Computed values

amorphous HfO<sub>2</sub> with 6.7 OH/nm², reaction O-H* + HfCp2Me2 → O-Hf(C5H5)2Me* + CH4 (HfCp2Me2 = bis(cyclopentadienyl)dimethylhafnium) at a full inhibitor layer of acetic acid (bound by AcOH + OH* → C2H3O2* + H2O; 6.7 per nm²), less one molecule per cell,, 1.19 nm² cell | ωB97M-V//r2SCAN+rVV10 (remark: not checked against measurements; a surface atom is drawn up, over an unknown barrier; an unconfirmed saddle; one patch of a glass that a learned potential made) | transition-state energy (relative to the separated reactants): 0.58 eV | activation barrier (from the adsorbed state): 1.44 eV | shift of the transition-state energy by the inhibitor (inhibited less uninhibited surface, each at its best site): 0.91 eV
NH<sub>2</sub>/NH-terminated amorphous Si<sub>3</sub>N<sub>4</sub> (4.3 NH<sub>2</sub>/nm², 4.3 NH/nm²), reaction Mo(CO)6 → Mo(CO)5* + CO at a full inhibitor layer of benzotriazole (bound by benzotriazole + NH2* → C6H4N3* + NH3; 3.4 per nm²), 1.16 nm² cell | HSE06-D3(BJ)//r2SCAN+rVV10 (remark: not checked against measurements; a higher saddle may lie on the way; from a constrained structure, not a true saddle; its edge-sharing tetrahedra may be unusually reactive; one patch of a glass that a learned potential made; the constraint may raise the top; the slab has a lower form) | transition-state energy (relative to the separated reactants): 2.86 eV | activation barrier (from the adsorbed state): 3.55 eV | shift of the transition-state energy by the inhibitor (inhibited less uninhibited surface, each at its best site): 2.37 eV
amorphous SiOₓ with x = 1.75 (modelled as Si40O70), reaction Si-Si + HF → Si-F + H-Si of one molecule with one Si-Si bond, at one 2.29 Å bond picked for a low transition state, with the attacked Si bonded to 3 O and 1 Si, and the leaving Si to 3 O and 1 Si at angles of 100°, 109° and 120° to the bond | r2SCAN+rVV10 (remark: barely checked against measurements; the glass is a bond-switching model; other bonds change too; probably about 0.2 eV too low, to judge by coupled cluster on molecules) | transition-state energy (relative to the free gas and the empty glass): 1.10 eV | activation barrier (from the molecule's lowest state beside the bond): 1.02 eV
bare C54-TiSi2(001), reaction MoO2Br2 → MoO2* + Br* + Br* (in which further bonds part too), 1.57 nm² cell | optB88-vdW//r2SCAN+rVV10 (remark: r2SCAN+rVV10 missed its lab check on barriers; a lower path may exist; its electronic state is in doubt; other bonds change too; the slab has a lower form) | transition-state energy (relative to the separated reactants): -5.36 eV
clean Ru(0001), reaction Ti(NMe2)4 → Ti(NMe2)3* + NMe2* (Ti(NMe2)4 = tetrakis(dimethylamido)titanium), 1.01 nm² cell | RPBE//r2SCAN+rVV10 (remark: r2SCAN+rVV10 missed its lab check on barriers) | transition-state energy (relative to the separated reactants): 1.24 eV
bare Cu(111), reaction Ru(tmm)(CO)3 → Ru(tmm)(CO)2* + CO* (Ru(tmm)(CO)3 = tricarbonyl(trimethylenemethane)ruthenium) at a full inhibitor layer of butylphosphonic acid (bound by BuPO3H2 → PC4H10O3* + ½ H2; 5.4 per nm²), 1.48 nm² cell | rev-vdW-DF2//r2SCAN+rVV10 (remark: not checked against measurements; a higher saddle may lie on the way; a surface atom is drawn up, over an unknown barrier; an unconfirmed saddle; the inhibitors move aside, over an unknown barrier) | transition-state energy (relative to the separated reactants): 2.86 eV | activation barrier (from the adsorbed state): 3.17 eV | shift of the transition-state energy by the inhibitor (inhibited less uninhibited surface, each at its best site): 2.93 eV
amorphous Al<sub>2</sub>O<sub>3</sub> with 7.2 OH/nm², reaction Mo(cht)(CO)3 → Mo(cht)(CO)2* + CO (Mo(cht)(CO)3 = tricarbonyl(cycloheptatriene)molybdenum) at a full inhibitor layer of acetic acid (bound by AcOH + OH* → C2H3O2* + H2O; 5.4 per nm²), less one molecule per cell,, 1.11 nm² cell | optB88-vdW//r2SCAN+rVV10 (remark: not checked against measurements; a spectator ligand has slipped on or left its metal; one patch of a glass that a learned potential made; the reference layer relaxed to a lower form; the slab has a lower form) | transition-state energy (relative to the separated reactants): 1.63 eV | activation barrier (from the adsorbed state): 2.70 eV | shift of the transition-state energy by the inhibitor (inhibited less uninhibited surface, each at its best site): 1.49 eV | reaction energy (from the separated reactants to the adsorbed products): 1.60 eV | reaction energy (from the separated reactants to the separated products): 1.56 eV
amorphous SiO2 with 4.1 OH per nm², reaction O-H* + SiMe3(NEt2) → O-SiMe3* + HNEt2 (SiMe3(NEt2) = (diethylamino)trimethylsilane), 1.45 nm² cell | HSE06-D3(BJ)//r2SCAN+rVV10 (remark: r2SCAN+rVV10 missed its lab check on barriers; one patch of a glass that a learned potential made; the reference surface relaxed to a lower form; the slab has a lower form) | transition-state energy (relative to the separated reactants): -0.68 eV | largest barrier from a minimum on the path itself: 0.63 eV
clean W(110), reaction [C2H3O2]* + Mo(NtBu)2(NMe2)2 → NMe2* + [C2H3O2]Mo(NtBu)2(NMe2)* (Mo(NtBu)2(NMe2)2 = bis(tert-butylimido)bis(dimethylamido)molybdenum) at a full inhibitor layer of acetic acid (bound by AcOH → C2H3O2* + ½ H2; 7.4 per nm²), 1.48 nm² cell | r2SCAN+rVV10 (remark: not checked against measurements; from a constrained structure, not a true saddle) | transition-state energy (relative to the separated reactants): 6.60 eV | activation barrier (from the adsorbed state): 7.29 eV
amorphous MoO3 with 4.1 OH per nm² (a model of molybdenum's native oxide), reaction O-H* + HfCp(OMe)3 → O-Hf(C5H5)(OMe)2* + MeOH (HfCp(OMe)3 = (cyclopentadienyl)trimethoxohafnium), 1.46 nm² cell | rev-vdW-DF2//r2SCAN+rVV10 (remark: r2SCAN+rVV10 missed its lab check on barriers; from a constrained structure, not a true saddle; one patch of a glass that a learned potential made) | transition-state energy (relative to the separated reactants): -0.84 eV
pristine TiN(100), reaction RuCp2 → C10H9Ru* + H* (by C-H scission, with the H going to the surface's N; RuCp2 = bis(cyclopentadienyl)ruthenium) at a full inhibitor layer of ethanol (bound by EtOH → C2H5O* + ½ H2; 6.7 per nm²), less one molecule per cell,, 1.78 nm² cell | optB88-vdW//r2SCAN+rVV10 (remark: not checked against measurements; a lower path may exist) | transition-state energy (relative to the separated reactants): 1.71 eV | shift of the transition-state energy by the inhibitor (inhibited less uninhibited surface, each at its best site): 1.40 eV
amorphous Ta<sub>2</sub>O<sub>5</sub> with 4.7 OH/nm², reaction [C2H3O2]* + MoO2Cl2 → Cl* + [C2H3O2]MoO2Cl* at a full inhibitor layer of acetic acid (bound by AcOH + OH* → C2H3O2* + H2O; 3.9 per nm²), 1.27 nm² cell | rev-vdW-DF2//r2SCAN+rVV10 (remark: not checked against measurements; a lower path may exist; one patch of a glass that a learned potential made; the reference layer relaxed to a lower form; the slab has a lower form; the top may be a constrained point on the way into the layer) | transition-state energy (relative to the separated reactants): -0.41 eV